Calculated properties

Zr3NiPd3As4 (space group Pm) by r²SCAN -> theoretical band gap 0.00 eV
InNbOCl4 (space group C2) by HSE -> theoretical band gap 1.80 eV
K2MgHfTe4 (space group P2/m) by HSE -> theoretical band gap 1.03 eV
Ca2La2MgTi3O12 (space group P21/c) by HSE -> theoretical band gap 3.51 eV
Ba2Mn3(SeO3)6 (space group P21/c) by r2SCAN+U -> theoretical band gap 1.14 eV
La2CeTbN4 (space group P2/m) by r²SCAN (remark: 4f levels left out) -> theoretical band gap 0.00 eV
CsKSiSeS2 (space group C2/m) by HSE -> theoretical band gap 3.51 eV
Cu2Au2Se7 (space group P-1) by HSE -> theoretical band gap 0.77 eV